Relaxed structures from a DFT study of an As dangling bond (backed by two Ga and one As) near the interface of Al2O3 on As-terminated GaAs(001)

They can include metastable forms and reference structures, such as a clean host or a free molecule. Learned potentials proposed many of the starting structures, and made any amorphous part.

A reaction's end (Al56As56Ga48H5O78, charge +1), relaxed in r2SCAN:
243
Lattice="11.3358 0 0 0 11.3358 0 -0.0883 -0.3394 31.3893" pbc="T T T"
As 7.492 7.283 0.206
As 3.61 3.511 0.257
As 1.119 6.551 0.273
As 0.868 0.394 0.354
H 0.052 5.503 0.519
As 10.333 10.011 0.591
As 4.821 10.166 0.775
As 6.547 0.59 0.931
Ga 8.653 5.22 1.416
Ga 11.177 2.487 1.604
Ga 5.359 2.682 1.744
Ga 2.694 5.265 1.681
Ga 0.063 8.094 1.841
Ga 5.889 8.227 1.889
Ga 2.731 11.036 1.915
Ga 8.573 10.951 2.091
As 7.069 3.974 2.98
As 4.254 6.73 3.021
As 1.31 3.842 3.141
As 9.856 6.68 3.108
As 4.119 1.18 3.292
As 9.944 1.167 3.292
As 1.454 9.491 3.283
As 7.161 9.539 3.46
Ga 5.659 5.333 4.5
Ga 8.421 2.581 4.58
Ga 11.276 5.282 4.565
Ga 2.899 8.074 4.624
Ga 2.705 2.551 4.695
Ga 8.55 8.025 4.728
Ga 0.003 10.975 4.654
Ga 5.6 11.042 4.672
As 7.056 1.124 6.02
As 9.857 3.928 6.036
As 4.23 3.957 5.992
As 1.406 6.682 5.987
As 4.227 9.561 6.048
As 1.374 1.06 6.089
As 7.029 6.676 6.053
As 9.937 9.541 6.054
Ga 5.624 2.527 7.436
Ga 0.027 8.122 7.444
Ga 8.48 10.99 7.434
Ga 11.269 2.481 7.465
Ga 2.814 5.322 7.464
Ga 8.457 5.303 7.493
Ga 5.651 8.154 7.465
Ga 2.808 10.976 7.491
As 4.24 1.087 8.857
As 9.875 1.06 8.882
As 1.382 3.89 8.86
As 7.037 3.894 8.89
As 9.904 6.739 8.852
As 4.22 6.753 8.876
As 1.398 9.538 8.881
As 7.071 9.575 8.861
Ga 2.808 2.483 10.293
Ga 8.455 2.477 10.308
Ga 5.642 5.344 10.296
Ga 11.295 5.308 10.281
Ga 2.809 8.149 10.325
Ga 8.491 8.149 10.285
Ga 11.296 10.946 10.286
Ga 5.667 11.018 10.285
As 1.39 1.028 11.666
As 7.082 1.061 11.747
As 4.227 3.935 11.694
As 9.839 3.937 11.702
As 1.381 6.7 11.708
As 7.084 6.734 11.718
As 4.239 9.606 11.682
As 9.868 9.554 11.728
Ga 11.25 2.442 13.007
Ga 5.683 2.56 13.101
Ga 11.259 8.078 13.111
Ga 5.683 8.213 13.072
Ga 2.832 11.002 13.136
Ga 2.798 5.305 13.159
Ga 8.446 5.323 13.236
Ga 8.489 10.972 13.211
As 1.353 3.763 14.43
As 9.95 1.085 14.536
As 4.257 1.185 14.481
As 4.288 6.806 14.488
As 1.379 9.49 14.452
As 7.033 9.536 14.612
As 7.033 3.883 14.678
As 9.902 6.721 14.661
Ga 11.225 5.031 15.905
Ga 2.827 8.17 15.91
Ga 0.111 10.971 15.9
Ga 5.654 11.126 15.905
Ga 2.793 2.491 15.988
Ga 5.483 5.306 16.017
Ga 8.536 2.427 16.08
Ga 8.533 8.216 16.119
As 1.914 6.066 17.004
As 9.579 10.136 17.14
As 3.696 10.191 17.151
As 1.848 0.609 17.397
As 3.695 4.342 17.434
As 7.039 1.018 17.543
As 10.125 3.585 17.503
As 7.044 6.683 17.496
H 5.943 2.103 17.727
H 1.438 6.315 18.42
Al 8.699 5.21 18.586
Al 10.053 9.845 19.409
Al 4.244 10.262 19.496
O 9.747 6.111 19.681
Al 6.399 7.395 19.714
O 10.915 8.334 19.965
O 5.073 8.737 20.029
O 5.306 0.294 20.084
O 8.425 10.152 20.12
O 8.184 4.347 20.157
O 2.241 7.501 20.247
O 2.584 10.319 20.19
Al 7.271 0.142 20.256
O 2.727 1.998 20.275
Al 1.481 0.578 20.417
O 5.477 3.251 20.428
Al 1.201 9.082 20.405
O 0.068 10.66 20.419
O 5.137 6.262 20.461
O 8.261 1.611 20.568
Al 4.443 1.796 20.575
O 0.263 1.972 20.623
O 0.363 4.644 20.643
Al 3.947 7.554 20.713
Al 7.245 3.075 20.818
O 2.847 4.698 20.827
Al 1.551 5.928 20.811
O 7.762 7.756 20.762
Al 1.539 3.279 20.946
Al 9.891 4.76 20.918
Al 9.602 7.421 20.906
Al 4.598 4.703 21.138
Al 9.987 1.665 21.294
Al 7.888 9.259 21.822
O 9.694 3.277 22.074
O 9.611 8.906 22.145
O 7.192 10.932 22.099
O 9.748 6.058 22.166
O 1.078 9.074 22.188
O 1.777 0.616 22.295
O 4.406 1.687 22.349
Al 10.936 10.12 22.394
O 10.16 0.408 22.513
O 1.339 6.397 22.537
O 3.775 7.726 22.454
O 7.002 2.91 22.601
O 1.495 3.452 22.903
O 4.855 4.536 22.859
Al 3.409 0.38 23.029
O 4.166 10.238 23.005
Al 2.087 7.949 23.054
O 6.722 8.513 23.128
Al 4.989 8.803 23.234
Al 5.438 2.608 23.447
Al 8.563 3.075 23.42
Al 1.358 1.805 23.578
Al 7.49 0.236 23.732
Al 1.328 5.069 23.71
Al 9.559 5.927 23.887
O 8.62 1.559 24.225
O 11.142 10.272 24.223
O 5.996 0.909 24.403
O 8.515 4.513 24.389
O 8.784 7.394 24.434
Al 10.028 0.421 24.514
O 2.752 1.127 24.504
O 8.632 10.439 24.538
O -0.032 1.789 24.61
Al 4.624 5.063 24.591
O 2.778 5.629 24.6
O 11.113 5.366 24.657
O 2.096 8.581 24.713
Al 6.824 7.65 24.773
O 4.934 3.315 24.948
O 5.005 8.221 24.912
O 6.316 5.931 25.02
Al 9.172 8.921 25.268
Al 0.779 9.581 25.472
Al 3.599 8.915 25.763
Al 7.52 4.898 25.861
Al 5.587 0.303 26.026
O 4.175 10.557 26.01
Al 2.816 0.576 26.205
O 7.629 8.56 26.209
O 10.705 8.765 26.34
Al -0.014 1.998 26.386
Al 2.739 6.004 26.39
O 10.259 0.547 26.5
O 4.168 5.033 26.501
Al 10.811 5.129 26.487
O 1.723 10.544 26.516
O 9.002 5.66 26.624
Al 4.733 3.366 26.716
O 1.726 1.988 26.777
O 4.462 1.493 26.854
O 6.935 -0.043 27.003
O 10.592 3.471 26.989
O 6.557 3.819 26.956
O 1.137 5.606 26.965
O 3.175 7.671 26.955
Al 7.735 8.458 27.921
Al 11.048 8.63 28.145
Al 10.308 0.368 28.253
O 3.715 3.146 28.418
Al 8.833 5.798 28.408
O 7.292 6.795 28.372
Al 1.777 2.407 28.528
Al 6.925 0.14 28.717
O -0.068 1.768 28.703
Al 6.788 3.614 28.736
O 10.559 5.496 28.671
O 1.029 7.619 28.672
Al 2.91 7.729 28.737
O 9.405 8.181 28.72
O 0.018 10.309 28.713
Al 4.433 1.391 28.755
O 8.411 4.176 28.931
Al 1.044 5.745 28.896
O 2.641 0.882 29.023
O 6.19 1.965 29.01
Al 10.582 3.572 29.012
O 5.141 -0.255 29.071
O 8.729 0.597 29.102
O 2.905 5.921 29.068
O 1.091 3.914 29.151
O 7.393 9.607 29.237
O 4.779 7.875 29.291
O 5.599 4.89 29.378
O 2.826 9.454 29.361
Al 1.641 10.782 29.47
Al 3.86 4.488 29.625
Al 6.017 6.608 29.612
Al 4.57 9.596 29.798
H 8.839 1.192 29.889
Al 8.634 8.803 30.36
H 6.835 0.377 30.862
As 9.573 3.092 31.366

A reaction's end (Al56As56Ga48H5O78, charge +1), relaxed in r2SCAN:
243
Lattice="11.3358 0 0 0 11.3358 0 -0.0883 -0.3394 31.3893" pbc="T T T"
H 8.774 2.702 0.046
As 9.902 3.735 0.125
As 7.469 7.299 0.237
As 3.667 3.527 0.279
As 1.122 6.555 0.29
As 0.859 0.403 0.382
As 6.661 0.608 0.464
As 10.301 10.052 0.633
H 0.077 5.542 0.691
As 4.876 10.23 0.741
Ga 5.495 2.528 1.621
Ga 8.58 5.385 1.583
Ga 11.27 2.463 1.737
Ga 2.759 5.29 1.676
Ga 0.083 8.153 1.835
Ga 5.874 8.299 1.896
Ga 2.79 11.054 1.907
Ga 8.428 11.095 1.993
As 7.054 3.959 2.969
As 4.269 6.775 3.029
As 1.366 3.895 3.168
As 9.899 6.764 3.163
As 4.174 1.211 3.261
As 9.901 1.169 3.287
As 1.485 9.527 3.277
As 7.176 9.605 3.437
Ga 5.667 5.355 4.487
Ga 8.436 2.625 4.586
Ga 11.296 5.312 4.59
Ga 2.912 8.107 4.632
Ga 0.01 11.001 4.635
Ga 2.762 2.566 4.682
Ga 8.548 8.107 4.735
Ga 5.613 11.071 4.653
As 7.065 1.155 6.014
As 4.251 3.986 5.995
As 9.871 3.958 6.044
As 1.423 6.717 5.997
As 7.042 6.71 6.033
As 4.243 9.596 6.046
As 1.391 1.09 6.063
As 9.954 9.587 6.064
Ga 5.64 2.552 7.436
Ga 0.034 8.153 7.448
Ga 8.489 11.031 7.434
Ga 11.29 2.504 7.457
Ga 2.829 5.347 7.465
Ga 8.463 5.34 7.487
Ga 5.66 8.179 7.455
Ga 2.814 11.003 7.479
As 4.245 1.113 8.85
As 9.889 1.091 8.88
As 1.393 3.915 8.857
As 7.049 3.925 8.886
As 4.233 6.78 8.875
As 9.911 6.768 8.85
As 1.409 9.567 8.878
As 7.08 9.602 8.852
Ga 2.816 2.505 10.289
Ga 8.464 2.505 10.304
Ga 11.301 5.33 10.276
Ga 5.65 5.367 10.294
Ga 2.817 8.173 10.32
Ga 8.494 8.175 10.281
Ga 5.671 11.04 10.276
Ga 11.302 10.969 10.283
As 1.395 1.05 11.662
As 7.088 1.083 11.738
As 4.232 3.956 11.689
As 9.846 3.961 11.701
As 1.386 6.722 11.702
As 7.09 6.757 11.715
As 4.245 9.629 11.678
As 9.873 9.575 11.723
Ga 11.252 2.459 13.003
Ga 5.686 2.578 13.095
Ga 11.26 8.096 13.105
Ga 5.685 8.232 13.068
Ga 2.834 11.02 13.131
Ga 2.8 5.322 13.153
Ga 8.448 5.343 13.232
Ga 8.49 10.989 13.204
As 1.355 3.779 14.424
As 1.379 9.506 14.446
As 9.95 1.099 14.53
As 4.258 1.202 14.475
As 4.289 6.823 14.483
As 7.034 9.552 14.607
As 7.034 3.9 14.671
As 9.903 6.738 14.658
Ga 11.222 5.043 15.897
Ga 2.826 8.185 15.903
Ga 0.109 10.983 15.896
Ga 5.655 11.142 15.898
Ga 2.793 2.505 15.982
Ga 5.481 5.319 16.01
Ga 8.53 2.436 16.072
Ga 8.531 8.231 16.116
As 1.911 6.076 16.996
As 3.697 10.202 17.142
As 9.576 10.151 17.139
As 1.848 0.619 17.389
As 3.693 4.355 17.428
As 7.033 1.03 17.539
As 10.124 3.59 17.491
As 7.04 6.689 17.492
H 5.936 2.115 17.715
H 1.429 6.319 18.412
Al 8.684 5.199 18.575
Al 10.03 9.832 19.405
Al 4.231 10.244 19.489
O 9.723 6.1 19.677
Al 6.383 7.379 19.715
O 10.889 8.319 19.96
O 5.054 8.717 20.018
O 5.299 0.269 20.088
O 8.171 4.322 20.143
O 8.402 10.124 20.122
O 2.225 7.483 20.233
O 2.567 10.298 20.174
Al 7.256 0.116 20.271
O 2.72 1.975 20.277
Al 1.471 0.556 20.408
O 5.463 3.228 20.426
Al 1.183 9.061 20.39
O 0.051 10.641 20.415
O 5.121 6.241 20.453
O 8.246 1.586 20.567
Al 4.435 1.771 20.581
O 0.251 1.948 20.61
O 0.343 4.619 20.618
Al 3.932 7.534 20.707
Al 7.231 3.052 20.81
O 2.829 4.675 20.807
Al 1.533 5.903 20.777
O 7.733 7.734 20.783
Al 1.524 3.257 20.929
Al 9.874 4.742 20.904
Al 9.578 7.407 20.904
Al 4.58 4.681 21.13
Al 9.975 1.644 21.283
Al 7.859 9.229 21.848
O 9.682 3.256 22.062
O 7.18 10.909 22.113
O 9.722 6.039 22.155
O 9.59 8.885 22.152
O 1.059 9.046 22.17
O 1.766 0.594 22.285
O 4.408 1.654 22.357
O 3.754 7.692 22.446
Al 10.923 10.098 22.38
O 10.142 0.385 22.503
O 1.311 6.362 22.503
O 6.989 2.881 22.596
O 1.475 3.428 22.882
O 4.832 4.507 22.852
Al 3.393 0.359 23.027
Al 2.061 7.905 23.025
O 4.122 10.208 22.998
O 6.678 8.502 23.163
Al 4.936 8.776 23.267
Al 8.553 3.049 23.407
Al 5.432 2.584 23.455
Al 1.346 1.783 23.56
Al 7.483 0.216 23.744
Al 1.298 5.043 23.681
Al 9.518 5.916 23.872
O 8.622 1.537 24.223
O 11.158 10.276 24.205
O 6.015 0.901 24.446
O 8.479 4.494 24.365
Al 10.026 0.393 24.495
O 2.735 1.112 24.5
O 8.747 7.369 24.454
O -0.044 1.777 24.59
Al 4.583 5.04 24.581
O 11.08 5.348 24.629
O 2.741 5.589 24.582
O 8.626 10.415 24.556
O 2.041 8.477 24.688
Al 6.743 7.643 24.81
O 4.919 3.3 24.95
O 4.925 8.206 24.942
O 6.271 5.913 25.02
Al 9.12 8.887 25.297
Al 0.756 9.508 25.432
Al 7.479 4.869 25.83
Al 3.493 8.968 25.799
O 4.239 10.56 25.997
Al 5.64 0.302 26.091
Al 2.853 0.527 26.186
O 7.58 8.532 26.239
O 10.681 8.75 26.334
Al -0.023 1.97 26.356
Al 10.791 5.115 26.443
Al 2.704 6.009 26.365
O 1.865 10.366 26.424
O 10.275 0.514 26.492
O 4.122 5.017 26.494
O 8.966 5.596 26.614
Al 4.699 3.356 26.718
O 1.694 1.874 26.803
O 4.452 1.488 26.863
O 10.597 3.453 26.95
O 6.535 3.805 26.957
O 1.1 5.601 26.951
O 3.131 7.66 26.963
O 6.951 -0.033 27.126
Al 7.714 8.445 27.957
Al 11.043 8.639 28.149
Al 10.309 0.335 28.244
O 3.667 3.132 28.417
Al 8.791 5.687 28.39
O 7.33 6.753 28.418
Al 1.75 2.38 28.541
O 11.192 1.772 28.73
Al 6.768 3.561 28.727
O 10.513 5.474 28.671
O 0.993 7.591 28.684
Al 2.887 7.696 28.744
O 9.388 8.312 28.73
O 0.081 10.319 28.679
Al 4.398 1.37 28.765
Al 6.865 0.093 28.872
Al 10.544 3.545 28.925
O 8.438 4.036 28.924
Al 1.009 5.724 28.889
O 5.057 -0.289 29.038
O 6.138 1.95 29.04
O 8.746 0.46 29.137
O 2.609 0.871 29.063
O 1.038 3.893 29.126
O 2.868 5.89 29.081
O 4.763 7.821 29.286
O 7.269 9.523 29.297
O 5.603 4.862 29.365
O 2.808 9.409 29.391
Al 1.654 10.755 29.531
Al 3.851 4.468 29.628
Al 6.014 6.58 29.631
Al 4.568 9.548 29.799
H 8.896 0.781 30.041
Al 8.607 8.835 30.386

A reaction's end (Al56As56Ga48H5O78, charge +1), relaxed in HSE06:
243
Lattice="11.3358 0 0 0 11.3358 0 -0.0883 -0.3394 31.3893" pbc="T T T"
As 3.602 3.504 0.246
As 7.5 7.296 0.201
As 1.107 6.527 0.257
As 0.861 0.386 0.353
H 0.044 5.479 0.529
As 10.342 10.019 0.589
As 4.833 10.176 0.77
As 6.548 0.588 0.927
Ga 8.66 5.227 1.399
Ga 11.185 2.499 1.592
Ga 5.362 2.687 1.732
Ga 2.702 5.268 1.669
Ga 0.068 8.088 1.821
Ga 5.895 8.229 1.88
Ga 2.734 11.034 1.909
Ga 8.578 10.954 2.087
As 7.076 3.978 2.965
As 4.259 6.733 3.01
As 1.319 3.845 3.131
As 9.859 6.68 3.096
As 4.124 1.181 3.279
As 9.953 1.174 3.281
As 1.456 9.486 3.271
As 7.164 9.542 3.453
Ga 5.664 5.334 4.49
Ga 8.424 2.583 4.57
Ga 11.28 5.283 4.557
Ga 2.904 8.073 4.617
Ga 0.007 10.975 4.642
Ga 2.709 2.55 4.689
Ga 8.554 8.025 4.721
Ga 5.602 11.045 4.663
As 7.06 1.125 6.012
As 9.861 3.929 6.029
As 4.235 3.958 5.985
As 1.409 6.682 5.98
As 7.032 6.676 6.046
As 9.941 9.543 6.047
As 4.231 9.562 6.041
As 1.378 1.058 6.082
Ga 5.628 2.528 7.432
Ga 0.031 8.124 7.439
Ga 8.484 10.992 7.429
Ga 11.272 2.482 7.461
Ga 2.818 5.322 7.46
Ga 8.461 5.303 7.49
Ga 5.655 8.156 7.46
Ga 2.813 10.976 7.487
As 9.909 6.741 8.849
As 4.244 1.089 8.856
As 9.878 1.061 8.881
As 1.386 3.891 8.858
As 7.041 3.895 8.89
As 4.224 6.754 8.875
As 1.402 9.539 8.88
As 7.075 9.577 8.859
Ga 2.812 2.484 10.294
Ga 8.459 2.478 10.311
Ga 5.646 5.345 10.297
Ga 11.3 5.309 10.282
Ga 2.813 8.15 10.326
Ga 8.496 8.151 10.285
Ga 11.299 10.947 10.287
Ga 5.671 11.02 10.286
As 1.394 1.029 11.67
As 4.23 3.936 11.697
As 9.842 3.941 11.706
As 1.385 6.7 11.713
As 7.091 6.734 11.72
As 4.241 9.609 11.685
As 9.871 9.556 11.732
As 7.086 1.06 11.752
Ga 11.253 2.444 13.011
Ga 5.688 2.561 13.107
Ga 11.261 8.079 13.114
Ga 5.691 8.217 13.071
Ga 2.835 11.004 13.144
Ga 2.804 5.306 13.166
Ga 8.45 5.324 13.244
Ga 8.493 10.973 13.221
As 1.357 3.765 14.437
As 9.956 1.087 14.548
As 4.26 1.185 14.49
As 4.299 6.808 14.488
As 1.381 9.49 14.459
As 7.036 9.536 14.621
As 7.04 3.881 14.687
As 9.904 6.726 14.671
Ga 11.226 5.035 15.912
Ga 2.833 8.167 15.906
Ga 0.111 10.966 15.913
Ga 5.659 11.126 15.916
Ga 2.795 2.492 15.993
Ga 5.491 5.307 16.019
Ga 8.543 2.426 16.097
Ga 8.537 8.221 16.134
As 1.932 6.061 16.995
As 3.686 10.198 17.149
As 9.552 10.169 17.148
As 1.859 0.601 17.402
As 3.695 4.351 17.43
As 10.135 3.587 17.517
As 7.049 6.678 17.505
As 7.039 1.019 17.56
H 5.945 2.107 17.739
H 1.482 6.34 18.41
Al 8.702 5.207 18.594
Al 10.039 9.847 19.415
Al 4.229 10.259 19.496
O 9.741 6.111 19.696
Al 6.386 7.391 19.721
O 10.898 8.338 19.965
O 5.052 8.727 20.019
O 5.294 0.287 20.087
O 8.412 10.148 20.124
O 8.186 4.341 20.161
O 2.569 10.307 20.19
Al 7.267 0.143 20.256
O 2.721 1.993 20.284
O 2.224 7.489 20.259
Al 1.477 0.572 20.426
O 5.475 3.245 20.436
Al 1.184 9.077 20.412
O 0.058 10.656 20.429
O 5.122 6.259 20.469
O 8.259 1.608 20.574
Al 4.438 1.791 20.58
O 0.259 1.965 20.631
O 0.36 4.64 20.653
Al 3.933 7.551 20.715
Al 7.246 3.071 20.82
O 2.84 4.688 20.837
Al 1.549 5.916 20.832
O 7.746 7.757 20.771
Al 9.886 4.761 20.926
Al 9.587 7.422 20.913
Al 1.532 3.271 20.958
Al 4.592 4.696 21.143
Al 9.983 1.665 21.302
Al 7.877 9.26 21.824
O 9.687 3.275 22.075
O 9.598 8.905 22.145
O 7.19 10.932 22.1
O 9.739 6.059 22.175
O 1.061 9.064 22.19
O 1.779 0.615 22.299
O 4.405 1.686 22.352
Al 10.923 10.116 22.39
O 10.158 0.406 22.517
O 1.335 6.391 22.55
O 3.768 7.731 22.454
O 7 2.91 22.6
O 1.484 3.448 22.911
O 4.85 4.523 22.863
Al 3.41 0.383 23.033
Al 2.081 7.946 23.048
O 4.15 10.236 23.01
O 6.709 8.519 23.138
Al 4.976 8.807 23.245
Al 5.434 2.621 23.439
Al 8.558 3.075 23.418
Al 1.355 1.8 23.577
Al 7.492 0.241 23.728
Al 1.318 5.063 23.719
Al 9.549 5.926 23.896
O 8.624 1.56 24.221
O 11.133 10.267 24.219
O 6.002 0.912 24.399
O 8.5 4.512 24.386
O 8.777 7.394 24.443
Al 10.027 0.418 24.508
O 2.749 1.131 24.503
O 8.631 10.444 24.541
O -0.03 1.78 24.612
Al 4.615 5.057 24.596
O 2.771 5.615 24.602
O 11.102 5.358 24.664
O 2.084 8.566 24.705
Al 6.81 7.658 24.781
O 4.945 3.316 24.949
O 4.992 8.231 24.92
O 6.304 5.937 25.021
Al 9.166 8.924 25.268
Al 0.772 9.571 25.459
Al 3.574 8.935 25.763
Al 7.505 4.898 25.854
Al 5.591 0.314 26.019
O 4.185 10.568 26.001
Al 2.823 0.565 26.197
O 7.629 8.562 26.213
O 10.702 8.77 26.336
Al -0.008 1.989 26.384
Al 2.736 6.009 26.388
O 10.27 0.545 26.507
O 4.158 5.029 26.493
Al 10.808 5.12 26.496
O 1.757 10.505 26.489
O 8.993 5.636 26.621
Al 4.732 3.367 26.714
O 4.462 1.497 26.849
O 1.726 1.96 26.781
O 3.17 7.676 26.949
O 6.932 -0.032 26.998
O 10.608 3.461 26.996
O 6.547 3.827 26.958
O 1.133 5.611 26.96
Al 7.749 8.459 27.924
Al 11.055 8.642 28.139
Al 10.32 0.371 28.258
O 3.718 3.146 28.41
Al 8.822 5.765 28.4
O 7.311 6.798 28.381
Al 1.786 2.399 28.525
Al 6.924 0.14 28.706
Al 4.438 1.391 28.746
O -0.055 1.766 28.715
Al 6.769 3.618 28.735
O 10.554 5.487 28.652
O 1.028 7.622 28.669
Al 2.911 7.732 28.73
O 9.414 8.221 28.719
O 0.039 10.317 28.705
O 8.385 4.171 28.946
Al 1.043 5.75 28.884
O 2.65 0.882 29.028
O 6.185 1.966 29.006
Al 10.614 3.563 29.01
O 5.144 -0.253 29.066
O 8.734 0.588 29.098
O 1.108 3.915 29.137
O 2.901 5.927 29.06
O 7.386 9.608 29.232
O 4.781 7.875 29.287
O 5.589 4.899 29.379
O 2.833 9.453 29.364
Al 1.652 10.783 29.478
Al 3.851 4.491 29.616
Al 6.023 6.614 29.61
Al 4.58 9.595 29.791
H 8.838 1.188 29.876
Al 8.637 8.821 30.352
H 6.831 0.381 30.859
As 9.578 3.096 31.347

A reaction's end (Al56As56Ga48H5O78, charge +1), relaxed in HSE06:
243
Lattice="11.3358 0 0 0 11.3358 0 -0.0883 -0.3394 31.3893" pbc="T T T"
H 8.444 2.618 0.135
As 10.334 4.315 0.246
As 3.653 3.514 0.265
As 0.912 6.335 0.306
As 7.516 7.4 0.308
As 0.848 0.401 0.385
As 6.637 0.535 0.446
As 10.298 10.066 0.586
As 4.86 10.192 0.707
H 0.188 5.16 1.215
Ga 5.489 2.487 1.607
Ga 8.466 5.526 1.623
Ga 0.007 2.493 1.734
Ga 2.782 5.213 1.743
Ga 11.28 8.101 1.814
Ga 5.856 8.254 1.871
Ga 2.783 11.02 1.874
Ga 8.411 11.058 1.982
As 7.049 3.936 2.948
As 4.225 6.783 3.039
As 4.164 1.171 3.247
As 9.88 1.198 3.227
As 9.838 6.768 3.248
As 1.442 9.477 3.209
As 1.389 3.866 3.255
As 7.135 9.59 3.433
Ga 5.647 5.337 4.467
Ga 8.421 2.62 4.578
Ga 11.282 5.314 4.626
Ga 2.86 8.101 4.633
Ga -0.008 11.001 4.57
Ga 2.8 2.52 4.725
Ga 5.606 11.059 4.653
Ga 8.508 8.148 4.783
As 7.056 1.15 6.014
As 4.261 3.98 6.012
As 1.405 6.717 6.024
As 7.011 6.699 6.034
As 4.215 9.587 6.036
As 1.372 1.058 6.052
As 9.852 3.943 6.051
As 9.949 9.62 6.065
Ga 8.478 11.042 7.444
Ga 5.645 2.545 7.451
Ga 11.278 2.487 7.454
Ga 2.821 5.339 7.476
Ga 8.443 5.335 7.49
Ga 0.014 8.166 7.454
Ga 5.63 8.17 7.454
Ga 2.797 10.988 7.482
As 4.232 1.106 8.849
As 9.893 6.769 8.849
As 7.064 9.596 8.847
As 9.88 1.091 8.895
As 1.382 3.902 8.856
As 7.044 3.921 8.903
As 4.219 6.774 8.888
As 1.396 9.563 8.894
Ga 2.807 2.497 10.294
Ga 8.46 2.505 10.322
Ga 11.29 5.327 10.274
Ga 5.641 5.364 10.306
Ga 2.804 8.167 10.335
Ga 8.478 8.174 10.284
Ga 5.66 11.034 10.277
Ga 11.291 10.967 10.296
As 1.388 1.047 11.674
As 7.078 1.075 11.745
As 4.223 3.95 11.696
As 9.84 3.965 11.713
As 1.375 6.713 11.711
As 7.083 6.754 11.725
As 4.235 9.627 11.687
As 9.86 9.572 11.73
Ga 11.246 2.459 13.012
Ga 5.68 2.574 13.102
Ga 11.249 8.092 13.111
Ga 5.68 8.233 13.073
Ga 2.827 11.018 13.146
Ga 2.794 5.318 13.163
Ga 8.441 5.344 13.247
Ga 8.481 10.987 13.216
As 1.352 3.776 14.436
As 9.945 1.098 14.541
As 4.253 1.199 14.488
As 4.287 6.821 14.486
As 1.371 9.501 14.456
As 7.028 9.549 14.62
As 7.03 3.893 14.682
As 9.897 6.741 14.673
Ga 11.216 5.042 15.905
Ga 2.822 8.179 15.905
Ga 0.099 10.976 15.908
Ga 5.653 11.14 15.91
Ga 2.788 2.501 15.993
Ga 5.481 5.318 16.013
Ga 8.527 2.432 16.089
Ga 8.529 8.235 16.132
As 1.921 6.067 16.99
As 3.68 10.208 17.14
As 9.54 10.184 17.145
As 1.85 0.607 17.397
As 3.688 4.361 17.427
As 10.13 3.585 17.503
As 7.044 6.682 17.498
As 7.026 1.028 17.555
H 5.928 2.114 17.73
H 1.457 6.333 18.405
Al 8.691 5.198 18.575
Al 10.026 9.835 19.408
Al 4.226 10.242 19.486
O 9.725 6.104 19.678
Al 6.38 7.377 19.718
O 10.886 8.325 19.949
O 5.046 8.71 20.003
O 5.296 0.263 20.09
O 8.181 4.32 20.139
O 8.397 10.118 20.121
O 2.223 7.478 20.236
O 2.562 10.291 20.173
Al 7.261 0.115 20.27
O 2.724 1.971 20.273
Al 1.476 0.552 20.409
O 5.471 3.223 20.417
Al 1.177 9.061 20.392
O 0.052 10.64 20.418
O 5.115 6.239 20.454
O 8.256 1.582 20.56
Al 4.438 1.769 20.576
O 0.257 1.942 20.608
O 0.349 4.617 20.612
Al 3.931 7.534 20.703
Al 7.243 3.049 20.798
O 2.832 4.665 20.805
Al 1.541 5.894 20.775
O 7.726 7.735 20.788
Al 1.525 3.251 20.928
Al 9.878 4.745 20.9
Al 9.575 7.412 20.899
Al 4.583 4.673 21.119
Al 9.982 1.642 21.281
Al 7.86 9.229 21.848
O 9.691 3.255 22.051
O 9.725 6.045 22.149
O 9.59 8.885 22.141
O 7.192 10.909 22.112
O 1.053 9.04 22.168
O 1.775 0.601 22.284
O 4.411 1.667 22.35
O 3.763 7.705 22.439
Al 10.919 10.098 22.374
O 10.145 0.385 22.5
O 1.318 6.36 22.493
O 7.005 2.886 22.577
O 4.837 4.489 22.839
O 1.466 3.429 22.879
Al 3.401 0.379 23.026
Al 2.068 7.901 23.006
O 4.099 10.215 23.017
O 6.671 8.518 23.173
Al 4.929 8.793 23.278
Al 5.452 2.596 23.438
Al 8.562 3.048 23.392
Al 1.343 1.785 23.551
Al 7.501 0.218 23.739
Al 1.302 5.046 23.668
Al 9.517 5.93 23.864
O 8.636 1.539 24.215
O 11.167 10.28 24.193
O 8.476 4.502 24.336
O 6.021 0.924 24.395
Al 10.034 0.387 24.503
O 2.743 1.145 24.494
O 2.765 5.583 24.545
O 8.754 7.381 24.461
O -0.032 1.762 24.594
Al 4.605 5.043 24.558
O 11.086 5.367 24.616
O 8.636 10.413 24.567
O 2.044 8.435 24.676
Al 6.734 7.669 24.82
O 5.018 3.332 24.954
O 6.27 5.934 24.999
O 4.919 8.236 24.953
Al 9.12 8.886 25.328
Al 0.769 9.483 25.392
Al 7.475 4.88 25.792
Al 3.474 9.021 25.804
Al 5.637 0.369 26.045
O 4.265 10.604 25.984
Al 2.869 0.533 26.166
Al 2.735 6.057 26.303
O 7.581 8.509 26.265
O 10.723 8.733 26.313
Al -0.018 1.949 26.358
Al 10.812 5.142 26.426
O 1.929 10.323 26.35
O 10.292 0.509 26.51
O 4.127 5.034 26.466
O 8.958 5.57 26.585
Al 4.74 3.396 26.72
O 4.454 1.538 26.84
O 1.69 1.83 26.825
O 10.64 3.467 26.901
O 1.142 5.638 26.902
O 6.978 0.1 27.035
O 6.569 3.859 26.984
O 3.148 7.68 26.964
Al 7.722 8.405 27.99
Al 11.095 8.694 28.134
Al 10.297 0.314 28.28
O 3.719 3.164 28.42
Al 8.813 5.621 28.353
Al 1.776 2.379 28.538
O 10.548 5.505 28.542
O 7.438 6.725 28.499
Al 4.435 1.402 28.743
O 11.125 1.804 28.748
Al 6.821 3.571 28.74
O 1.01 7.6 28.72
O 9.393 8.627 28.653
O 0.196 10.357 28.657
Al 6.9 0.137 28.767
Al 10.576 3.561 28.825
Al 1.048 5.731 28.794
Al 2.952 7.704 28.753
O 8.539 3.97 28.939
O 5.086 -0.241 28.982
O 6.196 1.964 29.025
O 1.056 3.906 29.037
O 2.648 0.904 29.084
O 2.871 5.908 29.143
O 8.796 0.02 29.162
O 7.072 9.506 29.215
O 4.82 7.778 29.278
O 5.668 4.865 29.405
O 2.912 9.42 29.366
Al 1.745 10.754 29.545
Al 3.901 4.492 29.641
Al 6.099 6.583 29.731
Al 4.735 9.54 29.729
Al 8.73 9.742 30.006
H 8.674 1.908 30.953
